Task: estimate the WC result for a neutral Cu interstitial in Hf3Si3N8 (R3) (28-atom cell).
Answer: calculated widest gap near the Fermi level 2.461 eV and calculated gap between filled and empty levels 0.000 eV

Q: What does PBE give for Ge substituting for Al in AlN (F-43m) (1 in 27)?
A: The substitution energy is 4.05 eV.

Task: estimate the PBE+D3(BJ) result for Bi3AsSb4Se6Te6 (Pm).
Answer: formation energy -0.23 eV/atom

Task: estimate the r²SCAN+D3(BJ) result for Cd2Cl3Br (P3m1).
Answer: calculated widest gap near the Fermi level 3.489 eV and calculated gap between filled and empty levels 3.489 eV

Task: estimate the PBE+D3(BJ) result for an isolated sheet of ZrSnSe2Te2 (P2/m) (2-layer slab) (remark: doubtful).
Answer: density of states within about 0.2 eV of the Fermi level 0.292 states/eV per atom

Q: What does LDA give for a C-on-Ge substitution (C(Ge)) (next to 2 Si and 2 Sn) in SnSi3Ge4 (Amm2) (substitution level 1/16) (remark: doubtful: it includes the strain energy of another functional's geometry)?
A: The substitution energy is 1.01 eV.

Q: What does r²SCAN+D3(BJ) give for the neutral C interstitial (C(i)) in barium metal (Im-3m) (32-atom supercell, referenced to the pure elements) (remark: doubtful: it includes the strain energy of another functional's geometry)?
A: The formation energy is 1.89 eV.

Task: estimate the r2SCAN result for a neutral Ga vacancy (V(Ga)) in A15 Nb3Ga (in the niobium-rich limit, using a cell of 32 atoms).
Answer: formation energy 3.10 eV

Q: What does PBEsol give for Be2YTaSi2 (11-20) (P-3m1) (thickness t = 7.4 Å)?
A: The surface energy is 1.80 J/m2.

Task: estimate the PBE result for the (11-20) surface of VGe2Sb (R3m) (3.6 Å film).
Answer: ionization energy 4.70 eV

Q: What does r2SCAN give for the (010) surface of Ni2GeSi (Pmc21) (16.9 Å film) (remark: doubtful: it includes the strain energy of another functional's geometry)?
A: The surface energy is 2.17 J/m2.

Q: What does r2SCAN give for the (110) surface plane of sinoite (disilicon dinitride oxide) (thickness t = 18.9 Å)?
A: The surface energy is 2.05 J/m2.